DFT results

Within WC, PdNiSi2 in P21/m is found to have a D(E) averaged from about 0.2 eV below to about 0.2 eV above E_F of 0.323 states/eV per atom.
PtSn₄ in Ccce (-1.5% axial strain in the [001] direction) was studied in GGA-PBE, where its D(E) averaged from about 0.2 eV below to about 0.2 eV above E_F equals 0.350 states/eV per atom.
Ti₃Ag in Pm3̄m (ε_biax = +1% in the (001) plane) was studied in GGA-PBE, where its D(E) averaged from about 0.2 eV below to about 0.2 eV above E_F equals 1.693 states/eV per atom, its mean magnitude of the group velocity on the Fermi surface equals 1.633 10⁵ m/s, its spin polarisation near the Fermi level equals -14.99 %, its largest local magnetic moment (spin contribution) equals 0.242 μ_B, its ΔE vs. the undeformed cell equals 0.980 meV atom⁻¹ and its average in-plane normal stress (+ tensile, − compressive) equals 1.027 GPa.
Within LDA, W₃GeSi₅ in Fmm2 (under 12 GPa) is found to have a D(E) averaged from about 0.2 eV below to about 0.2 eV above E_F of 0.085 states/eV per atom.
Within LDA, TiCoNiSi₆ in P3m1 (+2% axial strain in the [112̄0] direction) is found to have a D(E) averaged from about 0.2 eV below to about 0.2 eV above E_F of 0.274 states/eV per atom.
Within PW91, B2 NiTi in Pm3̄m is found to have a D(E) averaged from about 0.2 eV below to about 0.2 eV above E_F of 1.356 states/eV per atom and a mean magnitude of the group velocity on the Fermi surface of 3.473 10⁵ m/s.
Within GGA-PBEsol, CdI2-type TiTe₂ is found to have a D(E) averaged from about 0.2 eV below to about 0.2 eV above E_F of 0.484 states/eV per atom and a mean magnitude of the group velocity on the Fermi surface of 4.584 10⁵ m/s.
A sheet of TiSe2 was studied in GGA-PBEsol, where its D(E) averaged from about 0.2 eV below to about 0.2 eV above E_F equals 0.306 states/eV per atom.
A sheet of VS2 (+1.5% uniaxial strain in its plane, at right angles to a shortest lattice vector) was studied in r²SCAN, where its D(E) averaged from about 0.2 eV below to about 0.2 eV above E_F equals 0.795 states/eV per atom, its ΔE vs. the undeformed cell equals 2.017 meV atom⁻¹ and its uniaxial membrane stress (negative in compression) equals 1.376 N/m.
Within LDA, CaF2-type CoSi₂ (ε_biax = +1% in the (001) plane) is found to have a D(E) averaged from about 0.2 eV below to about 0.2 eV above E_F of 0.334 states/eV per atom, a mean magnitude of the group velocity on the Fermi surface of 7.636 10⁵ m/s, a ΔE vs. the undeformed cell of 1.997 meV atom⁻¹ and an average in-plane normal stress (+ tensile, − compressive) of 2.509 GPa.
NiSi₂ in Fm3̄m (under 8 GPa) was studied in LDA, where its D(E) averaged from about 0.2 eV below to about 0.2 eV above E_F equals 0.292 states/eV per atom and its mean magnitude of the group velocity on the Fermi surface equals 6.670 10⁵ m/s.
Within LDA, MnPtNi2 in Pmm2 (-1% biaxial strain in the (001) plane) is found to have a D(E) averaged from about 0.2 eV below to about 0.2 eV above E_F of 1.282 states/eV per atom, a mean magnitude of the group velocity on the Fermi surface of 2.139 10⁵ m/s, a spin polarisation near the Fermi level of 10.39 % and a largest local magnetic moment (spin contribution) of 3.239 μ_B.
Within AM05, Ti₂IrCu in P2₁/m is found to have a D(E) averaged from about 0.2 eV below to about 0.2 eV above E_F of 0.891 states/eV per atom.
Within WC, CaAgZn in C2/m (biaxially strained by +1.5% in the (001) plane, cell otherwise fixed) is found to have a D(E) averaged from about 0.2 eV below to about 0.2 eV above E_F of 0.552 states/eV per atom, a ΔE vs. the undeformed cell of 4.499 meV atom⁻¹ and an average in-plane normal stress (+ tensile, − compressive) of 2.141 GPa.
Within rev-vdW-DF2, Fe2AsBr in P-6m2 (at 5 GPa) is found to have a D(E) averaged from about 0.2 eV below to about 0.2 eV above E_F of 0.897 states/eV per atom, a mean magnitude of the group velocity on the Fermi surface of 1.862 10⁵ m/s, a spin polarisation near the Fermi level of -58.72 % and a largest local magnetic moment (spin contribution) of 1.742 μ_B.
PdPt₂ in P3̄m1 (with the lattice vectors of PdNi₂) was studied in r²SCAN, where its D(E) averaged from about 0.2 eV below to about 0.2 eV above E_F equals 1.259 states/eV per atom and its mean magnitude of the group velocity on the Fermi surface equals 4.612 10⁵ m/s.
Within LDA, D022 ZrAl₃ is found to have a D(E) averaged from about 0.2 eV below to about 0.2 eV above E_F of 0.335 states/eV per atom and a mean magnitude of the group velocity on the Fermi surface of 5.980 10⁵ m/s.
Within r²SCAN, NbCr₂CN₂ in P3m1 is found to have a D(E) averaged from about 0.2 eV below to about 0.2 eV above E_F of 0.337 states/eV per atom.
Li₄Au₂SnPb in R3m (with the lattice vectors of Li₄Au₂GaPb) was studied in PBEsol+D3(BJ), where its D(E) averaged from about 0.2 eV below to about 0.2 eV above E_F equals 0.242 states/eV per atom.
Ru2CoNi in P3m1 was studied in GGA-PBEsol, where its D(E) averaged from about 0.2 eV below to about 0.2 eV above E_F equals 1.227 states/eV per atom, its spin polarisation near the Fermi level equals -22.07 % and its largest local magnetic moment (spin contribution) equals 1.556 μ_B.
PtPd2NiSi4 in Pm (-1% biaxial strain in the (001) plane) was studied in GGA-PBEsol, where its D(E) averaged from about 0.2 eV below to about 0.2 eV above E_F equals 0.288 states/eV per atom.
Within LDA, TaWMoNi in F4̄3m is found to have a D(E) averaged from about 0.2 eV below to about 0.2 eV above E_F of 1.145 states/eV per atom and a mean magnitude of the group velocity on the Fermi surface of 2.751 10⁵ m/s.
Within rev-vdW-DF2, ZnGeN₂ in P6̄m2 is found to have a D(E) averaged from about 0.2 eV below to about 0.2 eV above E_F of 0.417 states/eV per atom.
Within LDA, Fe2CoAl in P4/mmm (+4.5% shear strain between [110] and [001]) is found to have a D(E) averaged from about 0.2 eV below to about 0.2 eV above E_F of 0.972 states/eV per atom, a mean magnitude of the group velocity on the Fermi surface of 2.322 10⁵ m/s, a spin polarisation near the Fermi level of -55.98 % and a largest local magnetic moment (spin contribution) of 1.875 μ_B.
BaTaS₃ in P6₃/mmc was studied in r2SCAN+D3(BJ)-ATM, where its D(E) averaged from about 0.2 eV below to about 0.2 eV above E_F equals 0.251 states/eV per atom.
Within PW91, Te in C2/m (remark: doubtful) is found to have a D(E) averaged from about 0.2 eV below to about 0.2 eV above E_F of 0.261 states/eV per atom.
Within WC, B2 ZrRu (under 4 GPa) is found to have a D(E) averaged from about 0.2 eV below to about 0.2 eV above E_F of 0.302 states/eV per atom.
Sc2TaNbSe6 in R3 (+1% biaxial strain in the (0001) plane) was studied in GGA-PBE, where its D(E) averaged from about 0.2 eV below to about 0.2 eV above E_F equals 0.534 states/eV per atom, its ΔE vs. the undeformed cell equals 1.400 meV atom⁻¹ and its average in-plane normal stress (+ tensile, − compressive) equals 0.985 GPa.
FeNiGe2 in Pmc21 was studied in rSCAN, where its D(E) averaged from about 0.2 eV below to about 0.2 eV above E_F equals 0.543 states/eV per atom, its spin polarisation near the Fermi level equals -48.53 % and its largest local magnetic moment (spin contribution) equals 1.971 μ_B.
Within RPBE+D3, AlGa₂N₂As in I4̄m2 is found to have a D(E) averaged from about 0.2 eV below to about 0.2 eV above E_F of 0.066 states/eV per atom.
Within r²SCAN, Pb3GeSn2 in P3m1 (at 2 GPa) is found to have a D(E) averaged from about 0.2 eV below to about 0.2 eV above E_F of 0.161 states/eV per atom.
Pb₂Pd₃Ge in R3̄m was studied in GGA-PBEsol, where its D(E) averaged from about 0.2 eV below to about 0.2 eV above E_F equals 0.506 states/eV per atom.